r²SCAN gives Mg$_2$BaP$_2$O$_8$ in P$\bar{3}$ (-2% isotropic strain within the (0001) plane) (remark: doubtful) a harmonic mean of the directional hole effective masses of 8.149 m_0. revM06 gives C$_2$H$_6$Zn in P2$_1$/c a calculated band-gap energy of 6.98 eV. r²SCAN predicts that YZnPb2 in P4/nmm has a formation energy of -0.38 eV per atom. PET-OMAD-S (machine-learned potential) gives CoVGe in Pnma (+1% isotropic strain within the (100) plane) a volume of 12.5 Å^3/atom. MS2 predicts that Y$_2$LaB$_6$ in R$\bar{3}$m has a N(E) within ~0.2 eV of E$_F$ of 0.417 states/eV per atom. DFT-LDA gives ZnSn$_2$Mg$_3$O$_6$ in P4mm a harmonic mean of the directional hole effective masses of 2.050 m_0. HSE predicts that Co$_2$BO$_3$F in R$\bar{3}$c (remark: not the ground state) has a density ρ of 2.855 g cm⁻³, an average distance from each atom to its closest neighbor of 1.610 angstrom, a lattice parameter a of 5.006 angstrom, a unit-cell parameter c of 31.46 angstrom and an average Co-site bond length (4 nearest neighbors) of 1.954 angstrom. HSE gives Mg$_4$Sb$_2$N in I4/mmm a N(E) within ~0.2 eV of E$_F$ of 0.283 states/eV per atom. DD-r2SCANH predicts that CO$_2$ in Pnma has a calculated lowest direct band-gap energy E$_{dir}$ of 12.11 eV. rev-vdW-DF2+U+SOC gives LaCo2Ge2 in I4/mmm a N(E) within ~0.2 eV of E$_F$ of 0.887 states/eV per atom. SCAN+rVV10 predicts that AlB$_4$N$_3$As$_2$ in R3m has a calculated band-gap energy of 0.00 eV. GGA-PBEsol predicts that Co$_5$Hf in F$\bar{4}$3m (remark: without LO-TO splitting) has a top zone-centre optical mode of 386 1/cm.